First-principles data

r²SCAN+rVV10 gives CaMgAsI (R-3m) a ΔH_f of -1.4 eV atom⁻¹.
r²SCAN+rVV10 predicts that Cs₄CuO₂ (C2/m) has a ΔH_f of -1.0 eV atom⁻¹.
r2SCAN gives BaTa8O14 (Pbam) a ΔH_f of -2.8 eV atom⁻¹.
r2SCAN gives Ta₂PdS₅ (C2/m) a ΔH_f of -1.0 eV atom⁻¹.
r2SCAN gives V₃CoIr₆ (P2₁/m) a ΔH_f of -0.5 eV atom⁻¹.
r2SCAN gives Am3CmZr4O14 (R-3m) a ΔH_f of -3.6 eV atom⁻¹.
r2SCAN gives Ag6MoF12 (R-3) a ΔH_f of -1.7 eV atom⁻¹.
r2SCAN predicts that HgCrIrO₆ (C2) has a ΔH_f of -1.1 eV atom⁻¹.
r²SCAN+rVV10 predicts that Fr2NpBr6 (Fm-3m) has a ΔH_f of -1.9 eV atom⁻¹.
r2SCAN predicts that Sr₄Rh₂Zn₃ (C2/m) has a ΔH_f of -0.3 eV atom⁻¹.
r²SCAN+U gives Ca₃Fe₂Ga₂O₁₀ (Pc) a ΔH_f of -2.3 eV atom⁻¹.
r2SCAN predicts that RbTlCa₂F₆ (Fm3̄m) has a ΔH_f of -3.5 eV atom⁻¹.
r2SCAN predicts that MnPdPtGa (I-4m2) has a ΔH_f of -0.7 eV atom⁻¹.
r2SCAN gives Li₂UTiS₄ (P2/m) a ΔH_f of -1.7 eV atom⁻¹.
r2SCAN gives La₂Ir₂In (P4/mbm) a ΔH_f of -0.7 eV atom⁻¹.
r²SCAN+U gives Sc₂CrF₈ (C2/m) a ΔH_f of -3.8 eV atom⁻¹.